{"formula": "C₁₂H₁₅N₅O₅", "sg": "P1̄", "xc": "r²SCAN+rVV10", "electrons per atom (filled shells, C 2p)": 2.6, "band centre from the valence band top (filled shells, C 2p) [eV]": -5.63, "electrons per atom (filled shells, H 1s)": 0.6, "band centre from the valence band top (filled shells, H 1s) [eV]": -5.97, "electrons per atom (filled shells, O 2p)": 4.5, "band centre from the valence band top (filled shells, O 2p) [eV]": -3.91}
{"formula": "SrGeRuO₆", "sg": "P3̄1c", "xc": "r²SCAN", "electrons per atom (filled shells, O 2p)": 4.9, "band centre from the valence band top (filled shells, O 2p) [eV]": -2.93}
{"formula": "CrCoIrAl", "sg": "F4̄3m", "xc": "r²SCAN", "electrons per atom (filled shells, Cr 3d)": 5.0, "band centre from the Fermi level (filled shells, Cr 3d) [eV]": -2.19, "electrons per atom (filled shells, Co 3d)": 7.9, "band centre from the Fermi level (filled shells, Co 3d) [eV]": -1.94, "electrons per atom (filled shells, Ir 5d)": 8.0, "band centre from the Fermi level (filled shells, Ir 5d) [eV]": -3.66}
{"formula": "SrPtSn₂Ge", "sg": "I4mm", "xc": "r²SCAN", "electrons per atom (filled shells, Ge 4s)": 1.6, "band centre from the Fermi level (filled shells, Ge 4s) [eV]": -8.63, "electrons per atom (filled shells, Ge 4p)": 3.0, "band centre from the Fermi level (filled shells, Ge 4p) [eV]": -3.19}